{"compound": "CaCd2AsSb", "space_group": "P3m1", "method": "PET-OMat-S (machine-learned potential)", "B_0 [GPa]": 43}